{"formula": "Zr3GaO", "sg": "Cmcm", "xc": "HSE06", "remark": "doubtful: it includes the strain energy of another functional's geometry", "formation energy from the elements [eV atom⁻¹]": -1.45}